Crystal, Space group, Functional, Absorption coefficient at 589 nm from direct transitions [per μm], η_max of an ideal 0.5 μm thick solar cell (direct transitions only) [%]
cubic Cs2KTlBr6, Fm-3m, r2SCAN+rVV10 shifted to the HSE06 gap, 0.00, 4.6
cubic Rb2NaCuCl6, Fm-3m, r2SCAN+rVV10 shifted to the HSE06 gap, 33, 25.5
TiFeRuGe, F-43m, r2SCAN shifted to the HSE06 gap, 11, 27.8
spinel HgCr2O4, -, r2SCAN+U shifted to the HSE06 gap, 0.00, 2.5
cubic CaCd3O4, Pm-3m, r2SCAN shifted to the HSE06 gap, 0.00, 5.6
cubic FrVN2, Fd-3m, r2SCAN shifted to the HSE06 gap, 44, 31.9
cubic Na10CaSn12, I-43m, r2SCAN shifted to the HSE06 gap, 37, 31.0
cubic MgCd3O4, P-43m, r2SCAN shifted to the HSE06 gap, 7.4, 25.9
cubic MnFe3S4, P-43m, r2SCAN shifted to the HSE06 gap, 0.00, 9.0
cubic NaIn5S8, F-43m, r2SCAN shifted to the HSE06 gap, 1.2, 18.4
cubic Cs4CaSn3Br12, Im-3m, r2SCAN shifted to the HSE06 gap + SOC, 4.5, 25.6
KHgF3, Pm-3m, r2SCAN shifted to the HSE06 gap, 0.00, 0.0
cubic MoP2O7, Pa-3, r2SCAN+U shifted to the HSE06 gap, 4.1, 20.7
rock-salt PbTe, Fm-3m, r2SCAN+rVV10 shifted to the HSE06 gap, 70, 27.7
cubic InGa7As8, F-43m, r2SCAN shifted to the HSE06 gap, 5.5, 29.2
alpha-Ca3N2, -, r2SCAN shifted to the HSE06 gap, 0.00, 7.8
spinel Y2CdS4, Fd-3m, r2SCAN+rVV10 shifted to the HSE06 gap, 0.17, 12.3
cubic LiAg3HfTe4, P-43m, r2SCAN+rVV10 shifted to the HSE06 gap, 0.00, 6.8
PtSnS, P213, r2SCAN shifted to the HSE06 gap, 33, 22.8
Cs2TlPCl6, Fm-3m, r2SCAN+rVV10 shifted to the HSE06 gap, 7.5, 31.5
PtIn8O8, Fm-3m, r2SCAN shifted to the HSE06 gap, 4.8, 26.7
Y2SnSe4, Fd-3m, r2SCAN+rVV10 shifted to the HSE06 gap, 28, 28.0
cubic Hg3BeTe4, P-43m, r2SCAN shifted to the HSE06 gap + SOC, 17, 21.0
luzonite-type InGa3As4, -, r2SCAN+rVV10 shifted to the HSE06 gap, 6.2, 29.0
cubic HfRuIrAl, F-43m, r2SCAN shifted to the HSE06 gap, 60, 18.3
zinc blende BP, -, r2SCAN shifted to the HSE06 gap, 0.00, 0.0
spinel Co3S4, -, r2SCAN shifted to the HSE06 gap, 3.5, 14.4
cubic MgZn7Se8, F-43m, r2SCAN shifted to the HSE06 gap, 0.00, 11.8
cubic Ca3YAs3, P213, r2SCAN shifted to the HSE06 gap, 8.7, 26.8
cubic TaMnRuGe, F-43m, r2SCAN shifted to the HSE06 gap, 7.0, 6.9
cubic LaMn3Rh4O12, Im-3, r2SCAN+U shifted to the HSE06 gap, 0.00, 12.1
cubic Fr2ZrI6, Fm-3m, r2SCAN+rVV10 shifted to the HSE06 gap, 0.00, 7.1